Calculated properties

According to HSE06+D3, Ne (No. 194) has a calculated Eg of 14.68 eV. In the lab, Ne (solid, Fm-3m) shows a band gap of 21.6 eV. At the rev-vdW-DF2 level, BiGaSe2Te (R3m) (at 8 GPa) shows an atomic volume of 23.5 Å3/atom.